## InGaZnO4 in a low-density amorphous state at 5.24 g/cm³, O atom (bonded to 2 In and 2 Zn; 3.39 Å from the defect) at interstitial H (charge +1; as a hydroxyl; nearest metals Ga at 2.3 Å, Zn at 2.6 Å, In at 2.6 Å, Zn at 3.1 Å and Zn at 3.4 Å)
r2SCAN results
remark: such values missed their lab check; a learned potential made the glass
¹⁷O quadrupolar coupling constant C_Q: 1.83 MHz
EFG asymmetry parameter η: 0.55

## a-SiO2 slab with 4.1 surface OH per nm², Mo(CO)6 adsorbed, 1.45 nm² surface unit cell
transition-state theory on optB88-vdW//r²SCAN+rVV10 results
remark: not checked against measurements; one patch of a glass that a learned potential made; the slab has a lower form
k_B T² d ln k_des/dT for molecular desorption at 250 °C: 0.84 eV
log10 of the rate constant for non-dissociative desorption in s⁻¹ at 150 °C: 7.5
log10 of the rate constant for non-dissociative desorption in s⁻¹ at 250 °C: 9.5
log10 of the rate constant for non-dissociative desorption in s⁻¹ at 350 °C: 10.8
log10 of the rate constant for non-dissociative desorption in s⁻¹ at 450 °C: 11.7